Task: estimate the PBEsol result for Ta segregated at the Σ9 (114)[1-10] symmetric tilt grain boundary in fcc Rh (one impurity atom per 1.23 nm²) (remark: the same calculation in r2SCAN missed its lab check).
Answer: segregation energy from a substitutional site in bulk Rh (negative if bound) (most stable site) -0.48 eV

Task: estimate the r2SCAN result for Ru at the Rh(111)/TiN(111) coincidence interface with N-terminated TiN (substituting on the most compressed Rh site, one solute atom per 1.00 nm², matched at 16:13 surface cells, rotated by 13.9°, TiN strained by -0.4% and -0.4%) (remark: not checked against measurements; an idealized interface, with no sites tried inside the TiN).
Answer: segregation energy from a substitutional site in bulk Rh (negative if bound) 0.01 eV

Q: What does RPBE give for Mo segregant at the N-terminated Rh(111)/WC-type TaN(0001) coincidence interface (A = 1.00 nm² per solute, coincidence lattice of 16:13 surface meshes, azimuthal rotation 13.9°, TaN strained by 1.5% and 1.5%) (remark: not checked against measurements; an idealized interface, with no sites tried inside the TaN)?
A: The segregation energy from a substitutional site in bulk Rh (negative if bound) (most stable site) is -0.24 eV.

Q: What does PBEsol give for Ta at the coincidence interface of Rh(111) with bcc Ta(110) (1 solute per 0.75 nm², 6:5 surface unit cell match, twist angle 19.5°, Ta strain -0.4% and -2.4%) (remark: not checked against measurements; an idealized interface, with no sites tried inside the Ta)?
A: The segregation energy from a substitutional site in bulk Rh (negative if bound) (most stable site) is 0.02 eV.